Calculated properties

r²SCAN+U predicts that the (001) surface plane of orthorhombic calcium vanadium oxide (CaV2O4) (C222_1) (outermost layer CaO, subsurface O, from the bulk band edges) has an electron affinity of 1.43 eV.